Computed values

When a surface Cu atom (bonded to 9 Cu, and to O of the adsorbate; 0.1 Å above the adsorbate-free surface's top heavy atom) beside intact adsorbed acetylacetone (enol) on bare Cu(111) (coverage 1.14 per nm²) is calculated with r2SCAN ΔSCF on r2SCAN+rVV10 geometries (remark: its lab check passed, but had no case like this), the Cu 2p3/2 core-level binding energy relative to E_F (calibrated against one experimental peak) is 932.46 eV, the Cu 2p3/2 BE shift from the substrate signal is -0.34 eV, the Cu 2p3/2 CLS in the initial-state approximation, relative to the substrate peak is -0.40 eV and the final-state term of ΔE_B(Cu 2p3/2) relative to the substrate peak is 0.06 eV.